Crystal; Symmetry; Functional; Net magnetic moment [μB per atom]
NiCoBr₄; C2/m, No. 12; PBE; 0.8